DFT results

Formula; Space group; Method; Result
(100)-oriented chalcopyrite BeSiAs2 surface; I-42d, tetragonal; r2SCAN; surface formation energy 1.11 J/m²
Li2Sc2O; Fd-3m, cubic; r2SCAN+rVV10; calculated band gap 0.00 eV